Calculated properties

HfTi3N4 [R-3m]; r2SCAN; crystal density 7.82 g/cm^3; ΔE vs. competing phases 34 meV atom⁻¹; atomisation energy per atom 6.85 eV/atom; density of states at the Fermi level 0.39 per eV per atom
(101) TiMoB surface [Cmcm, orthorhombic]; r2SCAN+rVV10; WF 4.59 eV
Sc2Ni3Ir [R-3m], species: O2; r2SCAN; energy liberated on incorporation of O2 10.89 eV per molecule; gravimetric O2 uptake in the first step 1.3 %
Sb2Te2S [R-3m]; r2SCAN+D4; net spin moment 0.00 μ_B/atom
NaAuIn2 [Cmcm, orthorhombic]; r2SCAN; computed band-gap energy 0.00 eV
Y3C [P-3m1]; r2SCAN+D4; net spin moment 0.00 μ_B/atom
α-Bi2O2(SeO3); r2SCAN+rVV10; energy of the self-trapped hole level above the valence band maximum 1.19 eV; self-trapped hole (STH) binding energy 0.42 eV
Li2CuCo2O6 [C2/m, monoclinic], neutral V_{O}, O-rich; r2SCAN; E_f 2.27 eV
C6N16 [P6_3/m, hexagonal]; r2SCAN; bulk modulus B0 9 GPa
ZnMnO3 [R-3, rhombohedral]; r2SCAN+rVV10; volume 9.6 Å³ per atom
GaGeSe [R-3m, rhombohedral]; r2SCANh; volume 24.8 Å³ per atom
B1 LaAs; r2SCAN+rVV10; ⟨γ⟩_Wulff 0.77 J m⁻²; area fraction of the dominant facet family in the Wulff shape 100 %; flatness of the Wulff polyhedron 1; elongation of the Wulff polyhedron 1; Wulff shape sphericity Ψ 0.81; formation energy ΔEf for a 5 nm crystallite -1.622 eV/atom